Computed values

At the HSE06 hybrid DFT level, the Rh2Ta(001) surface (Pnma) (slab thickness = 8.2 Å) shows a calculated bandgap of 0.0 eV.

Measurements on Ge0.2Si0.8 (alloy, amorphous) find an optical gap of 1.62 eV (film, hydrogenated (a-Si1-xGex:H), glow discharge). According to HSE06 hybrid DFT, ordered Ge0.2Si0.8 (I4_1/amd) has a calculated bandgap of 1.1 eV.

At the GGA-PBEsol level, the RbH2OF(010) surface (Pnma) (slab thickness = 6.2 Å) shows a calculated bandgap of 5.1 eV.

According to HSE06 hybrid DFT, the strontium metavanadate(001) surface (C2/c) (slab thickness = 11.2 Å) has a calculated bandgap of 4.3 eV.

According to TPSSh, BiBa2Li2Sb (Imma) has a calculated bandgap of 0.7 eV.

At the r²SCAN+SOC level, the RhMoTi3(001) surface (Cmcm) (slab thickness = 6.6 Å) shows a calculated bandgap of 0.0 eV.

According to HISS, the GaRhRuTa(100) surface (I-4m2) (slab thickness = 10.3 Å) has a calculated bandgap of 0.0 eV.

According to HSE06 hybrid DFT, the Ga12Mn(001) surface (Im-3) (slab thickness = 3.7 Å) has a calculated bandgap of 0.0 eV.

At the HSE06 hybrid DFT level, Zn4Ca5Ge (P4/mmm) shows a calculated bandgap of 0.0 eV.

According to PBEsol+DMFT, the (100) surface of ZrCoGe (Pnma) (13.0 Å film) has a calculated bandgap of 0.0 eV.

At the HSE06 hybrid DFT level, a (101) film of Mg2PdSn2 (about 9 Å thick (on the ordered crystal's own axes), with Cd for the outermost Mg) shows a calculated bandgap of 0.0 eV.

According to HSE06 hybrid DFT, the ZnCaPH(11-20) surface (R-3m) (slab thickness = 4.0 Å) has a calculated bandgap of 2.7 eV.

According to HSE06 hybrid DFT, the RuNbTa2(110) surface (Fm-3m) (slab thickness = 9.0 Å) has a calculated bandgap of 0.0 eV.

At the HSE06 hybrid DFT level, the GaCuY2(110) surface (P4/mmm) (slab thickness = 7.3 Å) shows a calculated bandgap of 0.0 eV.

According to HISS, the VTiO4(110) surface (I4_1md) (slab thickness = 11.4 Å) has a calculated bandgap of 2.3 eV.

At the optB88-vdW level, the (010) surface of Ag2TeS2Se (Cmc21) (4.2 Å film) shows a calculated bandgap of 1.2 eV.

At the HSE12s level, AlCu3 (P6_3/mmc) shows a calculated bandgap of 0.0 eV.

At the HSE06 hybrid DFT level, the NbHfN2(010) surface (Pbcm) (slab thickness = 10.5 Å) shows a calculated bandgap of 0.0 eV.

At the r2SCAN meta-GGA level, the (11-20) surface of Au2InSn (R3m) (4.0 Å film) shows a calculated bandgap of 0.0 eV.

According to HSE06 hybrid DFT, Sn2Al2La (Fmmm) has a calculated bandgap of 0.0 eV.

At the HISS level, the ordered Ba0.5Sr0.5Te(11-20) surface (R3m) (slab thickness = 11.7 Å) shows a calculated bandgap of 2.8 eV.

According to HSE06 hybrid DFT, the RhCs2F4Cl2(100) surface (I4/mmm) (slab thickness = 3.5 Å) has a calculated bandgap of 2.3 eV.

According to TM, a (110)-oriented slab of MoVTa4 (thickness ≈ 9 Å) has a calculated bandgap of 0.0 eV.

At the HSE06+D3(BJ) level, a two-dimensional structure of Pt3SnS4Se4 (Cm) (1L nanosheet) shows a calculated bandgap of 1.8 eV.

According to GGA-PBEsol, a (110)-oriented slab of Sn4Zn2Sr3 (roughly 9 angstroms thick, using the ordered phase's crystallographic axes, outermost tin atoms replaced by germanium) has a calculated bandgap of 0.0 eV.

At the HSE06 hybrid DFT level, the AlCu2Hf(10-10) surface (P6_3/mmc) (slab thickness = 10.8 Å) shows a calculated bandgap of 0.0 eV.

According to HSE06 hybrid DFT, the (010) surface of K2HgTe2 (C2/m) (3.5 Å film) has a calculated bandgap of 2.6 eV.

According to HSE06 hybrid DFT, HgCu2GeTe3S (Cm) has a calculated bandgap of 0.4 eV.

At the HSE06 hybrid DFT level, AlWGe (I4mm) shows a calculated bandgap of 0.0 eV.

At the DFT-LDA level, the PdCs2Te2(010) surface (Immm) (slab thickness = 12.3 Å) shows a calculated bandgap of 0.3 eV.

At the MGGAC level, the AuCa2O2Br(11-20) surface (R-3m) (slab thickness = 3.8 Å) shows a calculated bandgap of 3.4 eV.

According to HSE06 hybrid DFT, a (10-10)-oriented slab of InLaSr (thickness ≈ 10 Å) has a calculated bandgap of 0.0 eV.